[r2SCAN+rVV10] C9H19Cl2N3O5Pt (P-1, no. 2): formation enthalpy = -0.45 eV/atom
[r2SCAN+rVV10 shifted to the HSE06 gap] C8H8AgF3N4O3S (P-1, no. 2): static index of refraction (electronic only) = 1.71, ion-clamped dielectric constant = 2.94, real part of the complex refractive index at 589 nm = 1.75, birefringence in the long-wavelength limit = 0.265, birefringence (λ = 589 nm) = 0.294, ν_d = 29